Calculations on Ag$_{2}$Al$_{4}$Ni (space group I4mm) with PBEsol yield an a-axis length of 2.823 angstrom, a lattice constant c of 26.29 angstrom, a volumetric mass density of 6.060 g/cm3, a ⟨d$_{NN}$⟩ of 2.672 angstrom and a closest atom–atom distance of 2.470 angstrom.